Calculations on Ca_Al–Zr_Al in wurtzite AlN (No. 186) (charge -1, spin 1/2, about Cs symmetry, nucleus: Al with 4 N at 1.84 to 1.90 Å, 3.21 Å from the atom with the most spin, mean of 2 alike) with HSE (remark: the sign means little, as η is near 1) yield a ²⁷Al CQ of 2.25 MHz and a η of 0.99.
With PBEsol on HSE06 geometries, we obtain for Ge_Al–N_O in α-Al2O3 (charge +1, spin 1/2, about C1 symmetry, nucleus: Al with 5 O at 1.86 to 1.98 Å and 1 N at 1.92 Å, 1.92 Å from the atom with the most spin) a ²⁷Al CQ of -4.20 MHz and a spin density integrated over the atom's Voronoi cell of 0.000 electrons.